Computed values

formula	case	theory	remark	result
isolated system of one neutral yttrium atom and one neutral tantalum atom	spin treatment: unrestricted, state: lowest found	scalar-relativistic r2SCAN	-	net number of unpaired electrons at 2 Å 2; net number of unpaired electrons at 2.2 Å 2
isolated system of one neutral magnesium atom and one neutral phosphorus atom	spin treatment: unrestricted, state: lowest found	scalar-relativistic r2SCAN	-	net number of unpaired electrons at 0.5 Å 1; net number of unpaired electrons at 0.6 Å 1; net number of unpaired electrons at 0.7 Å 1; net number of unpaired electrons at 0.8 Å 1; net number of unpaired electrons at 0.9 Å 1; net number of unpaired electrons at 1 Å 1
isolated system of one neutral bromine atom and one neutral yttrium atom	spin treatment: unrestricted, state: lowest found	scalar-relativistic MP2	less sure, as one determinant describes the pair poorly; unlike r2SCAN's	net number of unpaired electrons at 1.2 Å 0.00
isolated system of one neutral chromium atom and one neutral lutetium atom	spin treatment: unrestricted, state: lowest found	scalar-relativistic CCSD(T)	unlike r2SCAN's	net number of unpaired electrons at 1.5 Å 1
isolated system of one neutral neon atom and one neutral silver atom	spin treatment: unrestricted, state: lowest found	scalar-relativistic MP2	unlike r2SCAN's	net number of unpaired electrons at 0.35 Å 1
an isolated pair of neutral Ti and Re atoms	lowest electronic state found, spin-unrestricted	scalar-relativistic r2SCAN	-	net number of unpaired electrons at 1.3 Å 1; net number of unpaired electrons at 1.4 Å 1; net number of unpaired electrons at 1.5 Å 1; net number of unpaired electrons at 1.6 Å 1; net number of unpaired electrons at 1.8 Å 1
isolated system of one neutral germanium atom and one neutral barium atom	spin treatment: unrestricted, state: lowest found	scalar-relativistic r2SCAN	-	net number of unpaired electrons at 0.3 Å 0.00; net number of unpaired electrons at 0.35 Å 0.00; net number of unpaired electrons at 0.4 Å 2; net number of unpaired electrons at 0.5 Å 2; net number of unpaired electrons at 0.6 Å 6; net number of unpaired electrons at 0.7 Å 4
an isolated pair of neutral Ne and Mn atoms	lowest electronic state found, spin-unrestricted	scalar-relativistic r2SCAN	-	net number of unpaired electrons at 2.6 Å 5; net number of unpaired electrons at 2.8 Å 5; net number of unpaired electrons at 3 Å 5; net number of unpaired electrons at 3.25 Å 5